Q: What does PBEsol give for rhombohedral Zn2Pb2S3Se in R3m, no. 160?
A: The direction-averaged hole mass mh (harmonic mean) is 0.688 m_e.